orthorhombic TaNbB2 in Amm2, no. 38 / LDA (remark: doubtful: it includes the strain energy of another functional's geometry) / formation energy from the elements: -0.9 eV/atom
monoclinic Fe4CoPt2Ni in Cm, no. 8 / PBEsol / formation energy from the elements: -0.1 eV/atom
rhombohedral BaSr3Si8 in R32, no. 155 / PET-MAD-S 1.6 (machine-learned potential) / formation energy from the elements: -0.4 eV/atom
rhombohedral Al2TeSe in R3m, no. 160, 2D sheet, 1L / PBE+D3(BJ) / formation energy from the elements: -0.4 eV/atom
monoclinic Bi2S2Se in P2/m, no. 10 / MACE-MPA-0+D3(BJ) (machine-learned potential) / formation energy from the elements: -0.5 eV/atom
monoclinic NiPt5GeSi5 in Pm, no. 6 / r²SCAN (remark: doubtful: it includes the strain energy of another functional's geometry) / formation energy from the elements: -0.5 eV/atom
Sc3InAlN5 in I4mm / LDA / formation energy from the elements: -1.6 eV/atom
fergusonite yttrium niobate / MACE-MPA-0+D3(BJ) (machine-learned potential) / formation energy from the elements: -3.3 eV/atom
cubic AlIn3N4 in Pm-3m, no. 221 / PBE (remark: doubtful: it includes the strain energy of another functional's geometry) / formation energy from the elements: 0.0 eV/atom
cubic niobium carbide / PBE / formation energy from the elements: -0.6 eV/atom; vs experiment: formation enthalpy = -33.7 kcal/mol (B1, 298 K)
tetragonal GeSn2N4 in I-42d, no. 122 / SevenNet-l3i5 (machine-learned potential) / formation energy from the elements: 0.2 eV/atom
tetragonal BaSrHfTiO6 in I-4, no. 82 / SevenNet-0 (machine-learned potential) / formation energy from the elements: -3.3 eV/atom
monoclinic WMo2S2Se4 in Cm, no. 8 / PBE+D3(BJ) / formation energy from the elements: -0.8 eV/atom
monoclinic SnGeSe4 in P21/c, no. 14 / PBEsol / formation energy from the elements: -0.2 eV/atom
zircon-type thorium germanate / revTPSS / formation energy from the elements: -2.8 eV/atom
Al4BSb2As3 in Imm2 / PBE+D4 (remark: doubtful: it includes the strain energy of another functional's geometry) / formation energy from the elements: -0.1 eV/atom
Co3Ir in Pm-3m / PBEsol / formation energy from the elements: 0.0 eV/atom
L10 PdPt in P4/mmm / MACE-MPA-0 (machine-learned potential) / formation energy from the elements: 0.0 eV/atom
monoclinic HgZn5Se6 in Pm, no. 6 / WC (remark: doubtful: it includes the strain energy of another functional's geometry) / formation energy from the elements: -0.6 eV/atom
TaV2B6 in R-3m / PET-MAD-S 1.6 (machine-learned potential) / formation energy from the elements: -0.8 eV/atom
C11b Hf2Cu / PBE / formation energy from the elements: -0.2 eV/atom
tetragonal lithium hydroxide in P4/nmm, no. 129 / MACE-MPA-0+D3(BJ) (machine-learned potential) / formation energy from the elements: -1.7 eV/atom; vs experiment: formation enthalpy = -487.5 kJ/mol, or -1.684 eV/atom (298 K, reaction-solution calorimetry)
orthorhombic Bi2PCl2I in Pmn21, no. 31 / LDA (remark: doubtful: it includes the strain energy of another functional's geometry) / formation energy from the elements: -0.6 eV/atom
rhombohedral MgRuN2 in R3m, no. 160 / SevenNet-l3i5 (machine-learned potential) / formation energy from the elements: -0.1 eV/atom